When Mo in an interstitial position (Mo<sub>i</sub>) in zincblende BAs (uncharged defects at 1E20/cm3, 300 K, relaxation-time approx.) is calculated with PBEsol (partly with r2SCAN force constants) + T-matrix and Boltzmann transport (remark: the same calculation in r2SCAN missed its lab check; from a small supercell, whose images affect the defect strongly; the force constants are rough), the phonon frequency (below which 50% of the heat is carried) is 1.3 THz and the phonon mean free path (below which 50% of the heat is carried) is 1600 nm.

We ran PBEsol (partly with r2SCAN force constants) + T-matrix and Boltzmann transport on a Co dopant on an Al site (Co<sub>Al</sub>) in wurtzite AlN [P6<sub>3</sub>mc] (+2 charge state, 1 × 10²⁰ defects per cm³, at 300 K within the relaxation time approximation, excluding scattering by free carriers) (remark: the same calculation in r2SCAN missed its lab check on dopants that give free carriers; the defect's scattering is probably a little low; from a small supercell, whose images affect the defect strongly) and found that its phonon frequency (below which 50% of the heat is carried) is 3.2 THz and its phonon mean free path (below which 50% of the heat is carried) is 530 nm.

We ran HSE06 (partly with r2SCAN force constants) + T-matrix and Boltzmann transport on a Br dopant on an O site (Br<sub>O</sub>) in B4 ZnO (+1 charge state, 1 × 10²⁰ defects per cm³, at 300 K within the relaxation time approximation, excluding scattering by free carriers) (remark: the same calculation in r2SCAN missed its lab check on dopants that give free carriers; the defect's scattering is probably a little low) and found that its phonon frequency (below which 50% of the heat is carried) is 1.7 THz and its phonon mean free path (below which 50% of the heat is carried) is 150 nm.

We ran r2SCAN + T-matrix and Boltzmann transport on Co on Sn's site in rutile SnO2 [P42/mnm] (neutral, 1 unpaired electron, 1e20 defects/cm³, 300 K, relaxation-time approximation) (remark: this method missed its lab check; leaves out scattering by the defect's spin or reorientation) and found that its phonon frequency (below which 50% of the heat is carried) is 2.7 THz and its phonon mean free path (below which 50% of the heat is carried) is 90 nm.

We ran HSE06 (partly with r2SCAN force constants) + T-matrix and Boltzmann transport on a Pb dopant on a Ga site (Pb<sub>Ga</sub>) in ZnInGaO<sub>4</sub> [R3m] (ordered host, 1×10²⁰ defects per cm³ in charge state +1, at 300 K, within the RTA, excluding free-carrier scattering) (remark: the same calculation in r2SCAN missed its lab check on dopants that give free carriers; the defect's scattering is probably a little low; the real, disordered material conducts heat much less well) and found that its phonon frequency (below which 50% of the heat is carried) is 1.4 THz and its phonon mean free path (below which 50% of the heat is carried) is 200 nm.

When a vanadium dopant on a C site in β-SiC (defect charge +1, 2S = 2, off-center V (vacancy-interstitial-like geometry), n<sub>def</sub> = 1×10²⁰ cm⁻³, BTE-RTA at 300 K, phonon-carrier scattering not included) is calculated with PBEsol (partly with r2SCAN force constants) + T-matrix and Boltzmann transport (remark: the same calculation in r2SCAN missed its lab check on dopants that give free carriers; the defect's scattering is probably a little low; leaves out scattering by the defect's spin or reorientation; may not be converged in the phonon mesh; sensitive to a small gap between the defect's levels), the phonon frequency (below which 50% of the heat is carried) is 1.8 THz and the phonon mean free path (below which 50% of the heat is carried) is 2400 nm.

When Ni in an interstitial position (Ni<sub>i</sub>) in bixbyite In<sub>2</sub>O<sub>3</sub> (+4 charge state, 1 × 10²⁰ defects per cm³, at 300 K within the relaxation time approximation, excluding scattering by free carriers) is calculated with PBEsol (partly with r2SCAN force constants) + T-matrix and Boltzmann transport (remark: the same calculation in r2SCAN missed its lab check on dopants that give free carriers; the defect's scattering is probably a little low), the phonon frequency (below which 50% of the heat is carried) is 1.1 THz and the phonon mean free path (below which 50% of the heat is carried) is 150 nm.

We ran PBEsol (partly with r2SCAN force constants) + T-matrix and Boltzmann transport on a La dopant on a Ga site (La<sub>Ga</sub>) in α-GaN (charge state +1, 1 unpaired electron, free-carrier scattering neglected, defect concentration 1 × 10²⁰ cm⁻³, T = 300 K, RTA) (remark: the same calculation in r2SCAN missed its lab check on dopants that give free carriers; the defect's scattering is probably a little low; leaves out scattering by the defect's spin or reorientation; rough, as its electronic state depends on the k-points; sensitive to a small gap between the defect's levels) and found that its phonon frequency (below which 50% of the heat is carried) is 4.0 THz and its phonon mean free path (below which 50% of the heat is carried) is 120 nm.

We ran r2SCAN + T-matrix and Boltzmann transport on B in an interstitial position (B<sub>i</sub>) in zincblende AlP [F-43m] (+1 charge state, 1 × 10²⁰ defects per cm³, at 300 K within the relaxation time approximation, excluding scattering by free carriers) (remark: this method missed its lab check on dopants that give free carriers; the defect's scattering is probably a little low) and found that its phonon frequency (below which 50% of the heat is carried) is 3.2 THz and its phonon mean free path (below which 50% of the heat is carried) is 94 nm.

When Ca on C's site in C [Fd-3m] (neutral, 1e20 defects/cm³, 300 K, relaxation-time approximation) is calculated with r2SCAN + T-matrix and Boltzmann transport (remark: this method missed its lab check; rough, as its electronic state depends on the k-points; sensitive to a small gap between the defect's levels), the phonon frequency (below which 50% of the heat is carried) is 4.7 THz and the phonon mean free path (below which 50% of the heat is carried) is 1300 nm.